{"formula": "diffusion of the pair of substitutional As and a vacancy on Si sites along the Σ5 (210)[001] symmetric tilt grain boundary in diamond-cubic Si", "case": "charge 0", "xc": "GGA-PBEsol", "remark": "not checked against measurements", "segregation energy from the same defect in bulk Si (negative if bound) [eV]": -0.98}